Crystal & System & Functional & Remark & in-plane surface stress τ in the direction of the 7.19 Å cell vector (positive in tension) [N/m] & τ$_{⊥}$ (surface stress normal to the 7.19 Å cell edge, tension positive) [N/m] & Absolute in-plane shear surface stress parallel to the 7.19 Å cell edge [N/m] \\
\hline
a free-standing (101) film of 3 cation layers cut from tetragonal (P42/nmc) ZrO2 & indexed on a 3.6 × 3.6 × 5.2 Å cell, bare & r2SCAN+rVV10 & not checked against measurements & 5.51 & 4.46 & 0.03 \\